Calculated properties

| Formula | Case | Method | Remark | Energy of the substitutional H above the most stable state of H there [eV] | Energy of the interstitial H above the most stable state of H there [eV] |
|---|---|---|---|---|---|
| H diffusion along the Σ11 (113)[1-10] symmetric tilt grain boundary in fcc Ir | - | r2SCAN | this method missed its lab check | 0.84 | 0.00 |
| bulk diffusion of H in Mo | - | r²SCAN+rVV10 | the same calculation in r2SCAN missed its lab check | 2.14 | 0.00 |
| hydrogen diffusion along the CSL heterointerface of Cu(111) and β-phase Si3N4(0001) | commensurate 9:1 interface supercell, rotated 0°, Si3N4 strained -0.3%/-0.3% | r2SCAN | this method missed its lab check; an idealized interface | 0.48 | 0.00 |
| H diffusion along the coincidence interface of Ru(0001) with TiN(001) | commensurate 16:11 interface supercell, rotated 4.3°, TiN strained 3.1%/-0.2% | r2SCAN | this method missed its lab check; an idealized interface | 0.11 | 0.00 |